compound; system; method; remark; ⁶⁷Zn quadrupole coupling constant (C_Q) [MHz]
amorphous Ga-Zn-O with Ga:Zn = 1:5; "Zn atom (bonded to 5 O; 3.06 Å from the defect) at interstitial H (charge -1; as a hydroxyl; nearest metals Zn at 2.3 Å, Zn at 2.3 Å, Zn at 2.4 Å, Zn at 2.6 Å and Zn at 2.9 Å)"; HSE06 on r²SCAN geometries; "such values missed their lab check; a learned potential made the glass; it may ionize in a larger cell; metals trap two of the electrons, and in HSE06 such forms are almost never as stable as charge +1; includes a lasting rearrangement of the glass; the sign means little, as η is near 1"; -8.8